DFT results

Compound; System; Functional; Remark; Result
clean W(110); "reaction Mo(CO)6 → Mo(CO)6* (between the inhibitors) at a full inhibitor layer of (dimethylamino)dimethyl(octyl)silane (bound by SiMe2(nOct)(NMe2) → SiC11H26N* + CH3*; 1.3 per nm²), 1.48 nm² slab cell, gas phase at 10 Pa"; transition-state theory on rev-vdW-DF2//r²SCAN+rVV10; "not checked against measurements; from a constrained structure, not a true saddle; the inhibitors move aside, over an unknown barrier; the top may be a constrained point on the way into the layer; with estimated vibrations"; "Arrhenius activation energy for reaction from the adsorbed state (250 °C) 0.69 eV; base-10 logarithm of the unimolecular rate constant from the adsorbed state in s⁻¹ at 250 °C 5.4; log10 of the back-reaction rate constant in s⁻¹ at 250 °C -18.0; base-10 logarithm of the reactive sticking coefficient, 250 °C -6.7"
amorphous SiO2 with 4.1 OH per nm²; "reaction [C10H22Si]H* + RuO4 → [C10H22Si]ORuO2(OH)* at a full inhibitor layer of (dimethylamino)dimethyl(octyl)silane (bound by SiMe2(nOct)(NMe2) + H* → SiC10H23* + C2H7N; 2.8 per nm²), less one molecule per cell,, 1.45 nm² cell, gas at 10 Pa"; transition-state theory on HSE06-D3(BJ)//r²SCAN+rVV10; "not checked against measurements; its electronic state is in doubt; one patch of a glass that a learned potential made; the reference layer relaxed to a lower form; the slab has a lower form; with estimated vibrations"; "Arrhenius activation energy for reaction from the adsorbed state (250 °C) 0.84 eV; base-10 logarithm of the unimolecular rate constant from the adsorbed state in s⁻¹ at 250 °C 4.4; log10 of the back-reaction rate constant in s⁻¹ at 250 °C -8.7; base-10 logarithm of the reactive sticking coefficient, 250 °C -7.4"
hydroxylated m-ZrO₂(-111) slab carrying 4.5 bridging OH per nm²; "reaction [C2H3O2]* + HfCl4 → Cl* + [C2H3O2]HfCl3* at a full inhibitor layer of acetic acid (bound by AcOH + OH* → C2H3O2* + H2O; 4.5 per nm²), less one molecule per cell,, 1.33 nm² slab cell, gas phase at 10 Pa"; transition-state theory on ωB97M-V//r²SCAN+rVV10; "not checked against measurements; a higher saddle may lie on the way; an unconfirmed saddle; with estimated vibrations"; "Arrhenius activation energy for reaction from the adsorbed state (250 °C) 0.27 eV; base-10 logarithm of the unimolecular rate constant from the adsorbed state in s⁻¹ at 250 °C 10.5; log10 of the site-normalised forward rate (s⁻¹) at 250 °C, reverse step neglected 4.1"
TiN(111):NH (one NH in each N site of the next layer to grow); reaction Ru(dmbd)(CO)3 → Ru(dmbd)(CO)2* + CO (Ru(dmbd)(CO)3 = tricarbonyl(2,3-dimethylbutadiene)ruthenium), 0.93 nm² slab cell, gas phase at 10 Pa; transition-state theory on optB88-vdW//r²SCAN+rVV10; "r2SCAN+rVV10 missed its lab check on sticking probabilities; the saddle may be that of another motion"; "Arrhenius activation energy for reaction from the adsorbed state (250 °C) 1.45 eV; base-10 logarithm of the unimolecular rate constant from the adsorbed state in s⁻¹ at 250 °C 0.4; base-10 logarithm of the reactive sticking coefficient, 250 °C -11.2"
clean C54-TiSi₂(001) surface; "reaction C4H10O3P* + H2 → BuPO3H2 + H* at a full inhibitor layer of butylphosphonic acid (bound by BuPO3H2 → PC4H10O3* + H*; 3.8 per nm²), 1.57 nm² slab cell, gas phase at 10 Pa"; transition-state theory on r²SCAN+rVV10; "this method missed its lab check on layers' densities and losses; a higher saddle may lie on the way; may be too slow, as its settled product isn't used; the slab has a lower form"; "Arrhenius activation energy for reaction from the adsorbed state (250 °C) 0.79 eV; log10 of the pre-exponential factor for the reaction from the adsorbed state in s⁻¹ at 250 °C 11.9; base-10 logarithm of the unimolecular rate constant from the adsorbed state in s⁻¹ at 250 °C 4.3; log10 of the back-reaction rate constant in s⁻¹ at 250 °C 12.3; base-10 logarithm of the reactive sticking coefficient, 250 °C -31.1"
amorphous HfO₂ surface with an OH density of 6.7 nm⁻²; "reaction C2H5* + H2O → C2H6O + H* at a full inhibitor layer of iodoethane (bound by EtI → C2H5* + I*; 1.7 per nm²), 1.19 nm² slab cell, gas phase at 10 Pa"; transition-state theory on r²SCAN+rVV10; "this method missed its lab check on layers' densities and losses; one patch of a glass that a learned potential made"; "Arrhenius activation energy for reaction from the adsorbed state (250 °C) 1.96 eV; log10 of the pre-exponential factor for the reaction from the adsorbed state in s⁻¹ at 250 °C 12.5; base-10 logarithm of the unimolecular rate constant from the adsorbed state in s⁻¹ at 250 °C -6.4; log10 of the back-reaction rate constant in s⁻¹ at 250 °C -5.6; base-10 logarithm of the reactive sticking coefficient, 250 °C -15.1"
bare Ru(0001); "reaction Ru(tmm)(CO)3 → Ru(tmm)(CO)2* + CO* (Ru(tmm)(CO)3 = tricarbonyl(trimethylenemethane)ruthenium) at a full inhibitor layer of (dimethylamino)trimethylsilane (bound by SiMe3(NMe2) → SiC5H14N* + ½ H2; 1.9 per nm²), 1.57 nm² cell, gas at 10 Pa"; transition-state theory on rev-vdW-DF2//r²SCAN+rVV10; "not checked against measurements; from a constrained structure, not a true saddle; the inhibitors move aside, over an unknown barrier; the inhibitors turn to a higher form, which may not be needed; the top may be a constrained point on the way into the layer; with estimated vibrations"; "Arrhenius activation energy for reaction from the adsorbed state (250 °C) 1.35 eV; base-10 logarithm of the unimolecular rate constant from the adsorbed state in s⁻¹ at 250 °C -0.9"
clean Cu(111); "reaction Ru(EtCp)2 → C14H17Ru* + H* (by C-H scission; Ru(EtCp)2 = bis(ethylcyclopentadienyl)ruthenium) at a full inhibitor layer of butanoic acid (bound by nPrCOOH → C4H7O2* + ½ H2; 6.1 per nm²), less one molecule per cell,, 1.48 nm² slab cell, gas phase at 10 Pa"; transition-state theory on rev-vdW-DF2//r²SCAN+rVV10; "not checked against measurements; an unconfirmed saddle; the inhibitors move aside, over an unknown barrier; with estimated vibrations"; "Arrhenius activation energy for reaction from the adsorbed state (250 °C) 2.26 eV; base-10 logarithm of the unimolecular rate constant from the adsorbed state in s⁻¹ at 250 °C -7.9; log10 of the back-reaction rate constant in s⁻¹ at 250 °C 9.9; base-10 logarithm of the reactive sticking coefficient, 250 °C -22.7"